Calculated properties

According to HSE06, CuGa₂AsTe₂ (space group I-4m2) has a minimum vertical separation between the two lowest conduction bands near the CBM (HSE06, up to 5 eV) of 0.61 eV.
According to HSE06, chalcopyrite AgGaSe2 (space group I-42d) has a minimum vertical separation between the two lowest conduction bands near the CBM (HSE06, up to 5 eV) of 1.85 eV.
At the HSE06 level, Ag₄Hg₃Sn₂Se₉ (space group P1) shows a minimum vertical separation between the two lowest conduction bands near the CBM (HSE06, up to 5 eV) of 0.99 eV.
At the HSE06 level, Mo2TeSe3 (space group P3m1) shows a minimum vertical separation between the two lowest conduction bands near the CBM (HSE06, up to 5 eV) of 0.46 eV and a mean intralayer effective mass of electrons with the HSE06 hybrid functional of 0.508 m0.